Computed values

[r2SCAN meta-GGA] Cd6SSe4Te [P1], In substituting for Cd (next to 1 S, 2 Se and 1 Te), 1 in 18: a-axis length = 6.176 angstrom, b-axis length = 7.567 angstrom, lattice parameter c = 8.742 angstrom, mean dopant-site bond length (CN = 4) = 2.686 angstrom, change in average atomic volume = 1.028 %
[r2SCAN meta-GGA] Y8SiBi3Te4 [R-3m, #166], neutral tellurium-site vacancy (VTe) (site 1 of 2), 32 atoms/cell: mean outward relaxation of the nearest neighbours around the defect = 0.062 angstrom, maximum host-atom displacement = 0.065 angstrom
[r2SCAN+rVV10] Sn2Te3 [R-3m], sheet, 2 layers: WF = 4.90 eV
[DFT (PBEsol)] (001) PoSe3 surface [Im-3m, #229], 8.8 Å thick film: WF = 4.59 eV